First-principles data

With PBEsol, quasi-harmonic to first order, we obtain for PaNi2 (Fd-3m) a direction-averaged linear CTE at 300 K from PBEsol of 12.9 ×10⁻⁶ K⁻¹, a DFT-PBEsol average linear TEC in the range 300–1000 K of 13.6 ×10⁻⁶ K⁻¹, a PBEsol Grüneisen parameter γ at 300 K of 2.40 and an isochoric thermal pressure coefficient at 300 K calculated with the PBEsol functional of 6.85 MPa/K.

With PBEsol, quasi-harmonic to first order, we obtain for La2Sb3Yb2 (I2_13) a direction-averaged linear CTE at 300 K from PBEsol of 13.9 ×10⁻⁶ K⁻¹, a DFT-PBEsol average linear TEC in the range 300–1000 K of 14.3 ×10⁻⁶ K⁻¹, a PBEsol Grüneisen parameter γ at 300 K of 1.47 and an isochoric thermal pressure coefficient at 300 K calculated with the PBEsol functional of 2.07 MPa/K.

Calculations on Ca2MgN3Ni3 (P4_2/mmc) with PBEsol, quasi-harmonic to first order yield a direction-averaged linear CTE at 300 K from PBEsol of 8.8 ×10⁻⁶ K⁻¹, a DFT-PBEsol average linear TEC in the range 300–1000 K of 10.2 ×10⁻⁶ K⁻¹, a PBEsol Grüneisen parameter γ at 300 K of 1.17 and an isochoric thermal pressure coefficient at 300 K calculated with the PBEsol functional of 2.93 MPa/K.

Measurements on BeO (P63mc) find a linear thermal expansion coefficient of 8 10⁻⁶/K (ceramic, typical value) and a Grüneisen parameter of 1.27. With PBEsol, quasi-harmonic to first order, we obtain for beryllia (P4_2/mnm) a direction-averaged linear CTE at 300 K from PBEsol of 4.7 ×10⁻⁶ K⁻¹, a DFT-PBEsol average linear TEC in the range 300–1000 K of 7.9 ×10⁻⁶ K⁻¹ and a PBEsol Grüneisen parameter γ at 300 K of 0.89.

Measurements on ZnSe (F-43m) find a linear thermal expansion coefficient of 7.1 10⁻⁶/K (273 K) and a Grüneisen parameter of 0 (zincblende, low-temperature limit, from thermal expansion). With PBEsol, quasi-harmonic to first order, we obtain for zinc-blende ZnSe (F-43m) a direction-averaged linear CTE at 300 K from PBEsol of 7.4 ×10⁻⁶ K⁻¹, a DFT-PBEsol average linear TEC in the range 300–1000 K of 8.0 ×10⁻⁶ K⁻¹, a PBEsol Grüneisen parameter γ at 300 K of 0.82 and an isochoric thermal pressure coefficient at 300 K calculated with the PBEsol functional of 1.43 MPa/K.

With PBEsol, quasi-harmonic to first order, we obtain for trisodium hexafluoroaluminate (P-31c) a direction-averaged linear CTE at 300 K from PBEsol of 26.3 ×10⁻⁶ K⁻¹, a PBEsol Grüneisen parameter γ at 300 K of 1.16 and an isochoric thermal pressure coefficient at 300 K calculated with the PBEsol functional of 3.07 MPa/K.

Calculations on Cu6P2S (Immm) with PBEsol, quasi-harmonic to first order yield a direction-averaged linear CTE at 300 K from PBEsol of 19.3 ×10⁻⁶ K⁻¹, a PBEsol Grüneisen parameter γ at 300 K of 2.43 and an isochoric thermal pressure coefficient at 300 K calculated with the PBEsol functional of 7.04 MPa/K.

Calculations on AlTi2W (Fm-3m) with PBEsol, quasi-harmonic to first order yield a direction-averaged linear CTE at 300 K from PBEsol of 7.0 ×10⁻⁶ K⁻¹, a DFT-PBEsol average linear TEC in the range 300–1000 K of 7.6 ×10⁻⁶ K⁻¹ and a PBEsol Grüneisen parameter γ at 300 K of 1.42.

With PBEsol, quasi-harmonic to first order, we obtain for Ca4Ir7As6 (Im-3m) a direction-averaged linear CTE at 300 K from PBEsol of 10.4 ×10⁻⁶ K⁻¹, a DFT-PBEsol average linear TEC in the range 300–1000 K of 10.9 ×10⁻⁶ K⁻¹, a PBEsol Grüneisen parameter γ at 300 K of 1.95 and an isochoric thermal pressure coefficient at 300 K calculated with the PBEsol functional of 4.58 MPa/K.

Calculations on Dy2Cu2As (P63/mmc) with PBEsol, quasi-harmonic to first order yield a direction-averaged linear CTE at 300 K from PBEsol of 10.0 ×10⁻⁶ K⁻¹, a DFT-PBEsol average linear TEC in the range 300–1000 K of 10.4 ×10⁻⁶ K⁻¹, a PBEsol Grüneisen parameter γ at 300 K of 1.32 and an isochoric thermal pressure coefficient at 300 K calculated with the PBEsol functional of 2.65 MPa/K.

With PBEsol, quasi-harmonic to first order, we obtain for C3Mo2Tb2 (C2/m) a direction-averaged linear CTE at 300 K from PBEsol of 5.6 ×10⁻⁶ K⁻¹, a DFT-PBEsol average linear TEC in the range 300–1000 K of 6.5 ×10⁻⁶ K⁻¹, a PBEsol Grüneisen parameter γ at 300 K of 1.20 and an isochoric thermal pressure coefficient at 300 K calculated with the PBEsol functional of 2.70 MPa/K.

Calculations on ErZnGa (P63mc) with PBEsol, quasi-harmonic to first order yield a direction-averaged linear CTE at 300 K from PBEsol of 13.1 ×10⁻⁶ K⁻¹, a DFT-PBEsol average linear TEC in the range 300–1000 K of 13.5 ×10⁻⁶ K⁻¹, a PBEsol Grüneisen parameter γ at 300 K of 1.56 and an isochoric thermal pressure coefficient at 300 K calculated with the PBEsol functional of 3.31 MPa/K.

With PBEsol, quasi-harmonic to first order, we obtain for Zr2TaCN2 (P-3m1) a direction-averaged linear CTE at 300 K from PBEsol of 7.6 ×10⁻⁶ K⁻¹, a DFT-PBEsol average linear TEC in the range 300–1000 K of 8.7 ×10⁻⁶ K⁻¹ and a PBEsol Grüneisen parameter γ at 300 K of 2.23.

Calculations on Ga4MgNa (P-6m2) with PBEsol, quasi-harmonic to first order yield a direction-averaged linear CTE at 300 K from PBEsol of 28.5 ×10⁻⁶ K⁻¹, a PBEsol Grüneisen parameter γ at 300 K of 1.80 and an isochoric thermal pressure coefficient at 300 K calculated with the PBEsol functional of 3.77 MPa/K.

Calculations on BMgPbPd6 (F-43m) with PBEsol, quasi-harmonic to first order yield a direction-averaged linear CTE at 300 K from PBEsol of 12.1 ×10⁻⁶ K⁻¹, a DFT-PBEsol average linear TEC in the range 300–1000 K of 12.8 ×10⁻⁶ K⁻¹, a PBEsol Grüneisen parameter γ at 300 K of 2.20 and an isochoric thermal pressure coefficient at 300 K calculated with the PBEsol functional of 5.63 MPa/K.

As measured, SrLaAlO4 (I4/mmm) has a linear thermal expansion coefficient of 10 10⁻⁶/K (single crystal). With PBEsol, quasi-harmonic to first order, we obtain for LSAO (I4mm) a direction-averaged linear CTE at 300 K from PBEsol of 10.8 ×10⁻⁶ K⁻¹, a DFT-PBEsol average linear TEC in the range 300–1000 K of 12.2 ×10⁻⁶ K⁻¹ and a PBEsol Grüneisen parameter γ at 300 K of 1.90.

With PBEsol, quasi-harmonic to first order, we obtain for antiperovskite InLa3N a direction-averaged linear CTE at 300 K from PBEsol of 8.3 ×10⁻⁶ K⁻¹, a DFT-PBEsol average linear TEC in the range 300–1000 K of 8.8 ×10⁻⁶ K⁻¹, a PBEsol Grüneisen parameter γ at 300 K of 1.15 and an isochoric thermal pressure coefficient at 300 K calculated with the PBEsol functional of 1.77 MPa/K.

Calculations on C4HfNb4Sn (R3m) with PBEsol, quasi-harmonic to first order yield a direction-averaged linear CTE at 300 K from PBEsol of 5.8 ×10⁻⁶ K⁻¹, a DFT-PBEsol average linear TEC in the range 300–1000 K of 6.7 ×10⁻⁶ K⁻¹ and a PBEsol Grüneisen parameter γ at 300 K of 1.59.

Calculations on HIr3Zr5 (P6_3/mcm) with PBEsol, quasi-harmonic to first order yield a direction-averaged linear CTE at 300 K from PBEsol of 9.5 ×10⁻⁶ K⁻¹, a DFT-PBEsol average linear TEC in the range 300–1000 K of 10.3 ×10⁻⁶ K⁻¹, a PBEsol Grüneisen parameter γ at 300 K of 2.16 and an isochoric thermal pressure coefficient at 300 K calculated with the PBEsol functional of 4.91 MPa/K.